{"formula": "ordered NaSbS1.5Te0.5", "sg": "Cm, no. 8", "xc": "DFT (LDA)", "effective mass of electrons [m₀]": 0.20}